First-principles data

| Crystal | Space group | System | Theory | Remark | Electron-phonon coupling constant λ | Electron mean free path (EMFP) at 300 K [nm] | observed |
|---|---|---|---|---|---|---|---|
| ZrNbTi<sub>2</sub>N<sub>4</sub> | No. 25 | in the ZrNbW<sub>2</sub>N<sub>4</sub> lattice | DFT-r2SCAN | - | 0.924 | 2.262 | - |
| ScZrRuCu | F-43m | - | DFT-r2SCAN | - | 0.345 | 6.253 | - |
| VPt<sub>2</sub> | No. 63 | - | DFT-r2SCAN | - | 0.535 | 3.373 | - |
| WTa2CN2 | Pm | lattice parameters set to Ta2NbCN2 values | DFT-r2SCAN | - | 0.162 | 19.45 | - |
| Y<sub>2</sub>AgGe | No. 38 | in the Y<sub>2</sub>AgSi lattice | DFT-PBEsol | - | 0.239 | 5.364 | - |
| Zr2CN | Pmma | - | DFT-PBEsol | - | 0.719 | 4.501 | - |
| TaRu<sub>3</sub>RhAl<sub>3</sub> | No. 38 | - | DFT-r2SCAN | - | 0.163 | 16.82 | - |
| CaAuSi | No. 51 | - | DFT-r2SCAN | - | 0.317 | 11.31 | - |
| B2 RuAl | Pm-3m | +1% biaxial strain in the (110) plane | DFT-PBEsol | - | 0.367 | 8.612 | - |
| Sc<sub>3</sub>ZrN<sub>4</sub> | No. 65 | in the Sc<sub>3</sub>TiN<sub>4</sub> lattice | DFT-r2SCAN | - | 0.260 | 20.16 | - |
| HfTaNbMo3 | Cmm2 | on the lattice of TiTaNbMo3 | DFT-r2SCAN | - | 0.696 | 6.280 | - |
| V | No. 229 | - | DFT-r2SCAN | doubtful | 1.912 | 1.333 | electron–phonon coupling constant = 0.6 (empirical, from tunnelling, Tc and specific heat) |
| NbPd<sub>2</sub> | No. 71 | - | DFT-r2SCAN | - | 0.400 | 7.941 | - |
| Sr2AgSi | Amm2 | - | DFT-r2SCAN | - | 0.361 | 5.176 | - |
| PdCuZn2 | Pmmn | - | DFT-r2SCAN | - | 0.313 | 15.31 | - |
| Pt2Mo-type VNi2 | Immm | - | DFT-r2SCAN | - | 0.385 | 5.675 | - |
| TiW<sub>3</sub>B<sub>4</sub> | No. 25 | - | DFT-r2SCAN | - | 0.509 | 7.232 | - |
| TiPtCuAl | No. 216 | in the TiNiCuAl lattice | DFT-PBEsol | doubtful | 0.322 | 4.413 | - |
| Ba2AlAu | Amm2 | - | DFT-r2SCAN | - | 0.863 | 2.696 | - |
| NbZr<sub>3</sub>Ga<sub>2</sub> | No. 42 | - | DFT-r2SCAN | - | 0.449 | 3.786 | - |
| V<sub>3</sub>Ru | No. 223 | - | DFT-PBEsol | - | 0.487 | 3.466 | - |
| Ti<sub>6</sub>GaSi | No. 200 | - | DFT-PBEsol | doubtful | 0.984 | 1.044 | - |
| Ta2NbRe | Fm-3m | - | DFT-r2SCAN | - | 0.408 | 9.329 | - |
| LaNi<sub>3</sub>Rh<sub>2</sub> | No. 65 | - | DFT-PBEsol | - | 0.390 | 3.935 | - |